DFT results

| formula | space group | system | functional | remark | work function [eV] |
|---|---|---|---|---|---|
| monoclinic Co3Hf2Si4 (001) surface | P21/c | 7.2 Å film | HSE06 hybrid DFT | - | 4.52 |
| tetragonal Ba5Ga (110) surface | P4/mmm | 11.7 Å film | DFT-LDA | - | 1.12 |
| Ni4Pd | - | (110) film, about 8 Å thick ({210} on the underlying cubic axes), with Fe for the outermost Ni | DFT (PBEsol) | - | 4.04 |
| VSe5 | - | sheet | HISS | doubtful: this k-mesh is coarse for a metal | 4.52 |
| trigonal CoCu2Ni3 (0001) surface | P-3m1 | 6.1 Å film | DFT (PBEsol) | - | 5.31 |
| Ta3Nb3Pt2 | R32 | (10-10) surface, 8.4 Å film | HSE06 hybrid DFT | - | 4.04 |
| NbPd | - | (100) film, about 9 Å thick (on the ordered crystal's own axes) | HSEsol | - | 4.46 |
| CaRuCoSi2 | I-4m2 | (100) surface, 6.0 Å film | MS-B86bl | - | 4.07 |
| orthorhombic Al6Co5Ir (010) surface | Cmmm | 6.1 Å film | r2SCAN meta-GGA | - | 4.89 |
| tetragonal Co2NiPt (100) surface | I4/mmm | 7.2 Å film | DFT (PBEsol) | - | 5.00 |
| trigonal Ag3CaSr2 (10-10) surface | P-3m1 | 4.6 Å film | DFT (PBEsol) | - | 2.55 |
| trigonal Pt3Sc2Sn (10-10) surface | P-3m1 | 8.0 Å film | r2SCAN meta-GGA | - | 4.02 |
| hexagonal ordered Mg2PtIn0.5Al0.5 (11-20) surface | P-6m2 | 11.2 Å film | HSE06 hybrid DFT | - | 4.27 |
| tetragonal BaRh2Zn2 (100) surface | I4/mmm | 11.2 Å film | DFT (PBEsol) | - | 3.70 |
| Ti2TaNb3 | P-1 | (100) surface, 10.4 Å film | vdW-DF-cx | - | 3.56 |
| rhombohedral Al3Cu2Ni2 (11-20) surface | R3m | 4.0 Å film | r²SCAN+rVV10 | - | 4.47 |
| MgPd2As | Pnma | (001) surface, 8.4 Å film | DFT (PBEsol) | - | 4.53 |
| Cr2TaNbC4 | R-3m | (11-20) surface, 6.1 Å film | r2SCAN meta-GGA | - | 4.18 |
| Fe3Si4 | C2/m | (010) surface, 7.2 Å film | r2SCAN meta-GGA | - | 4.62 |
| AgCuSb | I4/mmm | (100) surface, 6.3 Å film | DFT (PBEsol) | - | 4.42 |
| tetragonal SiTa2 (100) surface | I4/mcm | 15.3 Å film | DFT (PBEsol) | - | 3.97 |
| tetragonal CoFe2MnNi2 (110) surface | P4mm | 5.2 Å film | DFT (PBEsol) | - | 4.79 |
| tetragonal AgSc4Zn (110) surface | P4/mmm | 4.6 Å film | r2SCAN meta-GGA | - | 3.22 |
| trigonal CNNb2 (11-20) surface | P3m1 | 6.2 Å film | HISS | - | 3.84 |
| orthorhombic Al3PtRhRu (010) surface | Amm2 | 4.2 Å film | DFT (PBEsol) | - | 4.91 |
| FeCo2Al3 | P4/mmm | (110) surface, 4.0 Å film | DFT (PBEsol) | - | 4.68 |
| In3Ru | - | (100) film, about 10 Å thick, with Ga for the outermost In | DFT (PBEsol) | - | 4.33 |
| B2 VRu | Pm-3m | (110) surface, 6.3 Å film | r2SCAN meta-GGA | - | 4.72 |
| rock salt CrN (001) surface | - | 6.1 Å film | TM | not the ground state | 3.89 |
| triclinic AsAuTe (001) surface | P-1 | 12.1 Å film | rev-vdW-DF2 | - | 4.78 |
| hexagonal ordered Hf0.5Zr0.5B2 (11-20) surface | P6/mmm | 9.4 Å film | r²SCAN+SOC | - | 4.11 |
| tetragonal Al2Ru5Ta2Ti (110) surface | P4/mmm | 8.7 Å film | rev-vdW-DF2 | - | 4.92 |